First-principles data

Formula; Symmetry; Case; Theory; Remark; Result
clean Si(001) 2×1; -; "reaction C2H2(g) → C2H2* (addition to dangling bonds; one C atom bonds to each site) at the two atoms of one dimer (bare Si and bare Si), surface supercell of 2.36 nm²"; r2SCAN+rVV10; not checked against measurements; reaction energy (from the separated reactants to the product) -3.03 eV
HF-modified α-MoO3(010) (10.8 molecules/nm² adsorbed on the bare surface); -; reaction HF(g) → HF(surface, split or whole), cell area 1.29 nm²; (RPA+rSE)@PBEsol//r2SCAN+rVV10; "not checked against measurements; a rebuilt layer, which a real surface needn't reach; rSE may overbind here; the slab may be too thin"; mean reaction energy (from zero up to this coverage) -0.56 eV
SF6 adsorbed on fluorinated monoclinic ZrO2(-111), with 18.0 F per nm²; -; coverage 0.75 per nm², intact; RPBE-D3//r2SCAN+rVV10; "not checked against measurements; the surface is metastable, as it has a lower form"; adsorption energy (negative if bound) -0.13 eV
amorphous InGaZnO4; -; "O atom (bonded to 1 Ga and 2 Zn; 2.11 Å from the defect) at interstitial H (charge +1; as a hydroxyl; nearest metals Zn at 2.5 Å, Zn at 2.5 Å, In at 2.6 Å, Zn at 2.7 Å and Ga at 3.1 Å)"; DFT-r2SCAN; "not checked against measurements; a learned potential made the glass; includes a lasting rearrangement of the glass; without the cell's charged background, about 0.2 eV higher per unit of positive charge; with the core hole its sign may differ"; "initial-state O 1s binding-energy shift (relative to its element's mean in the defect-free film) -0.16 eV; initial-state O 1s binding-energy shift (relative to the same atom without the defect) 0.02 eV"
amorphous mixed oxide of indium, gallium and zinc in the atomic proportions 4:2:3; -; "Ga atom (bonded to 5 O; 3.75 Å from the defect) at an O vacancy holding one H (charge -1; as H on metal; the missing O was bonded to 3 In and 1 Zn; nearest metals In at 1.9 Å, In at 2.2 Å, In at 2.2 Å, In at 2.4 Å and Zn at 2.9 Å)"; DFT-r2SCAN; "such values missed their lab check; a learned potential made the glass; it may ionize in a larger cell; metals trap two of the electrons, and in HSE06 such forms are almost never as stable as charge +1"; "quadrupole coupling C_Q of ⁷¹Ga 22.0 MHz; field-gradient asymmetry η 0.32"
TaCl3(ads) on TaSi2(10-12) with Si termination; -; -; detailed balance with unit sticking on RPBE//rev-vdW-DF2; "the same calculation in rev-vdW-DF2 missed its lab check on binding energies; the surface itself rearranges; may be bound too weakly, as this method favours another spin"; "log10 of the desorption rate constant in s⁻¹ (200 °C) -13.0; log10 of the desorption rate constant in s⁻¹ (300 °C) -7.7; log10 of the desorption rate constant in s⁻¹ (400 °C) -4.0"
Cu2O(100) surface bearing 5.6 bridging OH groups per nm², representing the native oxide of copper; -; reaction O-H* + HfCp2Cl2 → O-Hf(C5H5)2Cl* + HCl (HfCp2Cl2 = dichlorobis(cyclopentadienyl)hafnium), 1.43 nm² supercell, gas pressure 10 Pa; transition-state theory on HSE06-D3(BJ)//r2SCAN+rVV10; r2SCAN+rVV10 missed its lab check on sticking probabilities; "log10 of the net rate per site in s⁻¹, ignoring competing reactions (150 °C) 4.1; log10 of the net rate per site in s⁻¹, ignoring competing reactions (250 °C) 4.1; log10 of the net rate per site in s⁻¹, ignoring competing reactions (350 °C) 3.8; log10 of the net rate per site in s⁻¹, ignoring competing reactions (450 °C) 3.3"
[MoO2(C2H3O2)(C2H4O2)(OH)(H2O)]⁰(aq); -; "distorted octahedral, singlet, ligand bound by 2 carboxyl O, protonated at carboxyl O; ligand, in any protonation state: acetate"; B3LYP-D4/C-PCM with no outer waters; -; highest harmonic wavenumber 3816 cm-1
NiCl⁺ + OH⁻ channel in the electron-impact ion-pair dissociation of gas-phase NiCl(OH); -; -; B2GP-PLYP-D3(BJ)//ωB97X-D3(BJ); not checked against measurements; thermochemical threshold energy at 0 K 11.20 eV
unsupported (-111) nanosheet comprising 6 cationic layers of m-ZrO2 (P21/c); -; lanthanum doping in the outermost cation plane, 2 La in place of Zr plus 1 O vacancy per 44 Å², bare surfaces; LDA on r2SCAN+rVV10 geometries; the same calculation in r2SCAN+rVV10 missed its lab check; segregation energy from the film's middle (negative if favorable) -1.367 eV per La
wurtzite GaN with Mg on 16.7% of the cation sites and Ta on 8.33% of the cation sites; -; stress-free, one quasi-random Ga36Mg8Ta4N48 cell; DFT-r2SCAN; not checked against measurements; "lattice constant a 3.239 Å; lattice constant c 5.216 Å"
bixbyite indium(III) oxide; Ia-3, cubic; defect pair of the fluorine interstitial and the hydrogen interstitial, defect charge 0, C1 point symmetry; RPBE at r2SCAN's lattice; -; "bond length H-O (at the defect) 0.986 Å; distance H···O (to the nearest acceptor that the defect's H faces) 1.881 Å; mean distance from F to 2 In neighbours (for the defect's F) 2.158 Å"
gaseous 2,2,6,6-tetramethyl-3,5-heptanedione (enol) (Hthd); -; C atom (bonded to H and 2 C), one molecule in free space; RPBE ΔSCF on r2SCAN+rVV10 geometries; -; "core-level C 1s binding energy (from the vacuum level, calibrated to one measured line) 289.61 eV; core-level C 1s binding-energy shift (relative to C bonded to 4 H in gaseous CH4) -1.23 eV"
clean Cu(111) surface; -; "reaction AlMe2(OiPr) → AlMe(OiPr)* + Me* (AlMe2(OiPr) = isopropoxodimethylaluminium) at a full inhibitor layer of acetic acid (bound by AcOH → C2H3O2* + ½ H2; 6.7 per nm²), 1.48 nm² supercell, gas pressure 10 Pa"; transition-state theory on r2SCAN+rVV10; "not checked against measurements; a higher saddle may lie on the way; an unconfirmed saddle; the inhibitors move aside, over an unknown barrier; with estimated vibrations"; "log10 of the net rate per site in s⁻¹, ignoring competing reactions (150 °C) -4.0; log10 of the net rate per site in s⁻¹, ignoring competing reactions (250 °C) -3.6; log10 of the net rate per site in s⁻¹, ignoring competing reactions (350 °C) -3.3"
AlN; P63mc; ordered alloy with C on 1 of 8 Al sites, wurtzite structure, neutral Al7CN8 cell of symmetry P3m1, in shear on (10-10) along [-12-10], other stresses relaxed; RPBE; -; "true shear stress (at 1.4% shear strain) 1.48 GPa; true shear stress (at 3.5% shear strain) 3.70 GPa; true shear stress (at 7% shear strain) 7.29 GPa; true shear stress (at 10.5% shear strain) 10.6 GPa; true shear stress (at 14% shear strain) 13.5 GPa; true shear stress (at 17.5% shear strain) 15.8 GPa"
(101)-oriented alpha-cristobalite SiO2 with 4.9 Q3 Si-OH surface sites per nm²; -; "band of the rock of CH3 bonded to N (mixed with the bend of CH bonded to two C and Hf; the 3rd highest in wavenumber of 3 such; 4 modes per cell) at the reacting site after the step O-H* + HfCp(NMe2)3 → O-Hf(C5H5)(NMe2)2* + HNMe2, simulation cell of 1.6 nm²"; rev-vdW-DF2; "such values missed their lab check in r2SCAN+rVV10; the product may have lower forms"; harmonic wavenumber (intensity-weighted mean) 1050 cm-1